First-principles data

1. Al6 Cu1 Ir2 Pt3 [Cmmm, No. 65]: vdW-DF-C09 density of states within about 0.4 eV of the Fermi level 0.264 states/eV per atom
2. ordered MnAl<sub>0.5</sub>Ga<sub>0.5</sub>Ge [Imma, No. 74], spin-unpolarized: DFT-HSE06 density of states within about 0.4 eV of the Fermi level 0.213 states/eV per atom
3. Ag13 In3 [Amm2, No. 38], uniaxial [100] strain of +2%, laterally clamped: HISS density of states within about 0.4 eV of the Fermi level 0.246 states/eV per atom
4. Y2ScZn6Al6 [Fmmm]: BEEF-vdW density of states within about 0.4 eV of the Fermi level 0.288 states/eV per atom